As measured, unstrained GeO2 (rutile, P42/mnm) has a band gap of 4.68 eV. When GeO$_{2}$ (#15) (+1.6% isotropic strain within the (001) plane) is calculated with PBE0@PBE, the theoretical band-gap energy is 5.93 eV. When Si$_{2}$CGe (#122) is calculated with GFN1-xTB (tight binding) (remark: doubtful), the electron effective mass is 0.33 mₑ. When a 2D form of SbAsN$_{2}$ (strained +1.5% along both in-plane axes) is calculated with PBE, the CBM depth below vacuum is 3.08 eV. When Cd$_{4}$PTe$_{2}$Br (#25) is calculated with PW91, the enthalpy of formation is -0.39 eV/atom.